First-principles data

O interstitial in amorphous InGaZnO4, at a site where it rests at charge 0 as a peroxide ion, with O bonded to Ga at 1.98 Å, Zn at 2.23 Å, In at 2.25 Å, and O bonded to Ga at 1.97 Å, Zn at 2.43 Å by DD-PBE0 (remark: a learned potential made the glass; not checked against measurements, and a related check on crystals missed; a single hole may be bound too weakly; one site in one model) -> effective U of the defect -0.26 eV